Simulation summary

crystal & space group & case & functional & remark & result \\
\hline
monoclinic Pd1 Sc5 & C2/m & - & PBEsol & - & lowest optical phonon at the zone centre (negative if imaginary) 84.10 cm⁻¹ \\
orthorhombic Mg1 Sc2 Zr1 & Pmm2 & - & PBEsol & - & bulk modulus 60 GPa \\
SnGe3S2Se6 & Pm & - & r2SCAN+D3(BJ) & without LO-TO splitting & highest zone-center phonon 336 cm-1 \\
tetragonal Ca1 Sb1 Sn2 & P4/mmm & (001) plane strained biaxially by -3% & MS-B86bl & - & volume 26 Å³/atom \\
hexagonal Au1 In1 & P6_3/mmc & - & HSE06 & - & lowest optical phonon at the zone centre (negative if imaginary) 56.92 cm⁻¹ \\
Rb2NaTa3O9 & P-3m1 & - & MACE-MPA-0 (machine-learned potential) & without LO-TO splitting & highest zone-center phonon 869 cm-1 \\
rhombohedral Cd1 In4 S1 Sb4 & R3m & - & PBEsol & - & volume 33 Å³/atom \\
monoclinic Cd2 Pb1 Rb2 Se4 & C2/m & uniaxially strained by +2% along [010] & PBEsol & - & energy relative to the unstrained cell 1.565 meV/atom; uniaxial stress, positive in tension 0.823 GPa \\